First-principles data

* Pd₂Au₈Ag, (110) film, thickness t ≈ 8 Å (ordered-cell indices), Hg substitution at the outermost Au sites: hybrid DFT (HSE06) work function 4.64 eV
* monoclinic CoTi₂S₄(001) surface (C2/m), 15.3 Å thick film: DFT (r2SCAN) work function 5.10 eV
* orthorhombic Li₃RhH₄ (Cmcm), Co on the Rh site (Co_Rh), 1/8 substitution: r2SCAN+rVV10 theoretical gap between filled and empty levels 0.055 eV
* scheelite hafnium germanate(101) surface, 4.4 Å thick film: hybrid DFT (HSE06) surface energy 1.11 J/m2
* tetragonal Y₂AgGe₂ (P4/mbm), Al on the Ge site (Al_Ge), 1/12 substitution: DFT (r2SCAN) density of states within about 0.4 eV of the Fermi level 0.446 states/eV per atom
* YInO3 (P63cm): WC (remark: doubtful: it includes the strain energy of another functional's geometry) formation energy -2.68 eV/atom
* hexagonal UCuGa(101̄0) surface (P6₃/mmc), 11.9 Å thick film: DFT (PBEsol) mean distance to the nearest neighbour 2.641 Å, distance between the film's outermost nuclei 10.59 Å, shortest distance between two atoms 2.527 Å
* rhombohedral Zn₃Ga₂Se₆ (R3), neutral vacant Ga site (Va_Ga) (site 1 of 2), periodic cell with 44 atoms: DFT (r2SCAN) (remark: doubtful: the moment doesn't fit the electron count, so bands are partly filled on this k-mesh) theoretical widest gap near the Fermi level 1.610 eV, theoretical gap between filled and empty levels 0.000 eV
* Y5InGa2 (Fmmm), Hg substituting for In, 1 in 4: DFT (r2SCAN) lattice constant a 10.92 Å, lattice constant b 10.92 Å, lattice constant c 14.43 Å, mean distance from the doped site to its 10 nearest neighbours 3.305 Å, change in volume per atom -0.412 %
* tetragonal YBiO₂I₂ (P4mm): HSEsol mean electron effective mass 0.26 m_e
* Cs2Ag2CrTe4 (C2/m): DFT (PBEsol) net magnetic moment 0.30 μB/atom
* monoclinic SrY₄Se₅ (C2/m): HSEsol density of states within about 0.2 eV of the Fermi level 0.338 states/eV per atom
* L12 TiIr₃, Y on the Ti site (Y_Ti), 1/8 substitution: hybrid DFT (HSE06) density of states within about 0.4 eV of the Fermi level 0.508 states/eV per atom
* cubic Co₃BSn (Pm3̄m): WC density of states within about 0.4 eV of the Fermi level 0.814 states/eV per atom
* trigonal Zr₃Fe₃NiGe₂ (P31m): DFT (PBEsol) (remark: doubtful: it relaxed to a cell whose proportions differ from the given one's by over 8%) density of states within about 0.4 eV of the Fermi level 0.891 states/eV per atom, spin polarisation near the Fermi level -17.38 %, largest spin moment on one atom 0.420 μB
* SnSb2Te4 (R-3m): HSEsol theoretical widest gap near the Fermi level 0.489 eV, theoretical gap between filled and empty levels 0.489 eV
* rhombohedral BaMgPdAl(112̄0) surface (R3m), 4.5 Å thick film: HSE12s theoretical band gap 0.00 eV
* Sc6Ru4CuAu (I4/mmm): DFT (r2SCAN) formation energy -0.66 eV/atom
* orthorhombic ordered YSc₂.₅Ga₀.₅N₄ (C222), neutral interstitial N (Nᵢ), 32-atom host supercell, chemical potentials taken from the elemental phases: DFT (r2SCAN) formation energy 1.51 eV
* Ta₃CSe₃, neutral vacant Ta site (Va_Ta) in a sheet, 28-atom host supercell, chemical potentials taken from the elemental phases: hybrid DFT (HSE06) (remark: doubtful: it includes the strain energy of another functional's geometry) formation energy 4.09 eV
* RbPS3 (Immm), Sb substituting for P, 1 in 8: DFT (LDA) (remark: doubtful: it includes the strain energy of another functional's geometry) substitution energy 1.43 eV
* K3BAs2 (C2/c): vdW-DF2 theoretical widest gap near the Fermi level 1.113 eV, theoretical gap between filled and empty levels 1.113 eV
* YCu2Zn3 (P6/mmm): DFT (PBEsol) lattice constant a 5.077 Å, lattice constant c 4.121 Å
* monoclinic GeSbTe₃ (P2₁/m), sheet, 1L nanosheet: r2SCAN+rVV10 work function 4.95 eV